When cubic Ti-Mo-Pt compound Ti₂MoPt (space group Fm3̄m) is calculated with DFT (r2SCAN), the mean Bader charge (Ti) is 1.39 e, the mean Bader charge (Mo) is -0.60 e and the mean Bader charge (Pt) is -2.18 e. We ran DFT (r2SCAN) on L21 SmCu₂In and found that its mean Bader charge (Sm) is 1.38 e, its mean Bader charge (Cu) is -0.58 e and its mean Bader charge (In) is -0.21 e. When trigonal sodium silver zirconium chloride NaAgZrCl₆ (space group P3̄1c) is calculated with r²SCAN+rVV10, the energy above hull is 7 meV/atom, the cohesive energy is 3.85 eV/atom and the density is 3.18 g/cm³. We ran DFT (r2SCAN) on tetragonal calcium zinc silicide CaZn₂Si₂ (space group I4/mmm) and found that its absorption of a small sphere in water (400 to 700 nm) is 8.9 μm²/μm³ and its absorption of a small sphere in water (700 to 1350 nm) is 4.9 μm²/μm³. When monoclinic lanthanum cobalt silicide La₃Co₂Si₃ (space group P2₁/m) is calculated with DFT (r2SCAN), the volume is 21.4 Å³/atom. We ran r²SCAN+rVV10 on monoclinic C₁₁H₁₂Cl₄CuN₂ (space group C2/c) and found that its electrons per atom (filled shells, N 2p) is 2.6, its band centre from the valence band top (filled shells, N 2p) is -6.45 eV, its electrons per atom (filled shells, H 1s) is 0.6, its band centre from the valence band top (filled shells, H 1s) is -6.26 eV, its electrons per atom (filled shells, Cu 3d) is 9.3 and its band centre from the valence band top (filled shells, Cu 3d) is -1.79 eV. When monoclinic zirconium iron arsenide Zr₃Fe₄As₄ (space group Pm) is calculated with DFT (r2SCAN), the volume is 16.9 Å³/atom. We ran hybrid DFT (HSE06) on rhombohedral silver magnesium fluoride Ag₆MgF₁₂ (space group R3̄) and found that its sizes of the largest moments within atomic spheres (Ag) is 0.44 μB and its sizes of the largest moments within atomic spheres (F) is 0.16 μB. We ran DFT (r2SCAN) on Sn-119 Moessbauer spectrometry of hexagonal Ca-Mg-Sn compound Ca₂Mg₆Sn₃ (space group P6̄2m) and found that its isomer shift against CaSnO3 or SnO2 (Sn) is 1.91 mm/s, its quadrupole splitting (Sn) is -0.56 mm/s, its field gradient Vzz (Sn) is 6.35 ×10²¹ V/m² and its field gradient's asymmetry (Sn) is 0.59. We ran DFT (r2SCAN) on Ca2RhPdN (space group P4/mmm) and found that its volume is 18.5 Å³/atom. When rhombohedral Ba-Cu-In compound BaCu₂In (space group R3̄m) is calculated with DFT (r2SCAN) (remark: metallic, and in good metals electrons carry most of the heat), the electronic thermal conductivity by Wiedemann Franz at 300 K (PBEsol) is 27 W/(m K), the bulk over shear modulus is 2.44, the longitudinal sound speed is 3.48 km/s, the transverse sound speed is 1.79 km/s, the mean sound speed is 2.01 km/s, the Debye temperature is 204 K and the minimum lattice thermal conductivity is 0.46 W/(m K). We ran DFT (r2SCAN) on tetragonal barium lanthanum tantalum nitride BaLa₂Ta₂N₆ (space group I4/mmm) and found that its interband ε2 (0.5 eV) is 0.14, its interband ε2 (0.75 eV) is 0.13, its interband ε2 (1 eV) is 0.19, its interband ε2 (1.25 eV) is 3.1, its interband ε2 (1.5 eV) is 4.0 and its interband ε2 (2 eV) is 2.7.